Calculated properties

formula	symmetry	case	theory	remark	result
Pb<sub>4</sub>CdTe<sub>5</sub> (lead cadmium telluride)	C2/m, #12	(100) surface, 11.6 Å film	vdW-DF	-	ionization energy 4.38 eV
intermetallic V<sub>9</sub>Mo<sub>2</sub>(110) slab	C2/m, #12	11.9 Å film	HISS	doubtful: it includes the strain energy of another functional's geometry	surface energy 2.96 J/m2
Ti<sub>2</sub>Nb<sub>3</sub>N<sub>5</sub> (titanium niobium nitride)	C2/m, #12	(010) surface, 6.5 Å film	BLYP	doubtful: it includes the strain energy of another functional's geometry	surface energy 0.98 J/m2
Cu4Al3	R3m	-	rMGGAC	doubtful	density of states within about 0.4 eV of the Fermi level 0.244 states/eV per atom
Cs<sub>2</sub>PbBr<sub>4</sub> (cesium lead bromide)	C2/m, #12	-	GGA-PBEsol	-	lowest optical phonon at the zone centre (negative if imaginary) 36.64 cm⁻¹
intermetallic MoPt<sub>3</sub>Ni<sub>3</sub>(0001) slab	P6<sub>3</sub>/m, #176	4.3 Å film	EAM (force field)	-	surface energy 2.21 J/m2
intermetallic RhCo<sub>2</sub>NiAg<sub>2</sub>	P1, #1	-	PET-OMat-S (machine-learned potential)	-	bulk modulus 140 GPa
U<sub>3</sub>Si (uranium silicide)	I4/mcm, #140	(101) surface, 9.7 Å film	HSE	-	density of states within about 0.2 eV of the Fermi level 1.178 states/eV per atom
BaPd6Sb4	P-6m2	Sn substituting for Sb (9-fold site), 1 in 12	OFR2	doubtful: it includes the strain energy of another functional's geometry	substitution energy -0.17 eV
V<sub>2</sub>CoNi<sub>2</sub>Si<sub>4</sub> (vanadium cobalt nickel silicide)	P3m1, #156	(11-20) surface, 3.8 Å film	BLYP	-	work function 3.87 eV
Ba<sub>2</sub>CaSeO<sub>6</sub>(110) slab	Fm-3m, #225	11.5 Å film	HSE	-	calculated band gap 3.37 eV
Zr<sub>2</sub>VSe<sub>6</sub> (zirconium vanadium selenide)	-	neutral Zr<sub>V</sub> defect in a sheet, 36-atom cell, from the pure elements	r²SCAN+D3(BJ)-ATM	doubtful: it includes the strain energy of another functional's geometry	defect formation energy -2.63 eV
ZrInSn	Cmcm	(001) surface, 8.3 Å film	HSE	-	density of states within about 0.2 eV of the Fermi level 0.599 states/eV per atom
intermetallic BaMg<sub>4</sub>Pd	Pmma, #51	neutral V<sub>Pd</sub> defect, 24-atom cell, from the pure elements	GGA-PBEsol	-	defect formation energy 2.00 eV
LaIrRhSb<sub>2</sub> (lanthanum iridium rhodium antimonide)	P4/nmm, #129	neutral Sb<sub>Rh</sub> defect, 30-atom cell, from the pure elements	optB88-vdW	doubtful: it includes the strain energy of another functional's geometry	defect formation energy 1.98 eV
TiMnGaC (titanium manganese gallium carbide)	P-6m2, #187	Si<sub>C</sub> defect, 1 in 8	LDA	-	density of states within about 0.4 eV of the Fermi level 0.649 states/eV per atom; spin polarisation near the Fermi level 3.62 %; net spin moment of the cell 14.37 μB; largest spin moment on one atom 2.701 μB